Calculated properties

We ran GGA-PBEsol on Ge-site Ga (GaGe) in GeSi2 (space group P63/mmc) (substitution level 1/12) and found that its substitutional energy is 0.2 eV. We ran PET-OMat-S (machine-learned potential) on P-site Si (SiP) in ordered In0.25Ga0.5Al0.25P (space group I-4) (substitution level 1/16) and found that its substitutional energy is 1.7 eV.